DFT results

amorphous HfO2 surface bearing 6.7 OH groups per nm², reaction O-H* + HfCl4 → O-HfCl3* + HCl at a full inhibitor layer of 1,2-ethanedithiol (bound by ethanedithiol + OH* → C2H5S2* + H2O; 3.3 per nm²), 1.19 nm² cell by ωB97M-V//r²SCAN+rVV10 (remark: not checked against measurements; an unconfirmed saddle; one patch of a glass that a learned potential made) → energy of the transition state with respect to the separated reactants -0.10 eV, activation energy from the adsorbed state 1.16 eV, transition-state energy difference between the inhibited and uninhibited surfaces (inhibited − uninhibited, each at its best site) 1.50 eV